Simulation summary

Formula, Space group, System, Theory, Remark, Result
BeCsAsO4, Pna2_1, -, r²SCAN, signs depend on the cell's orientation, piezoelectric modulus e15 -0.20 C/m²; piezoelectric modulus e24 -0.17 C/m²; piezoelectric modulus e31 -0.28 C/m²; piezoelectric modulus e32 -0.20 C/m²; piezoelectric modulus e33 0.19 C/m²
NaH2AsO4·H2O, P21/m, electrons, HSE06 + spin-orbit coupling, -, largest ratio of power factor to scattering time at 300 K 3.0 ×10¹⁰ W/(m K² s); largest ratio of power factor to scattering time at 600 K 8.4 ×10¹⁰ W/(m K² s); largest ratio of power factor to scattering time at 900 K 15 ×10¹⁰ W/(m K² s)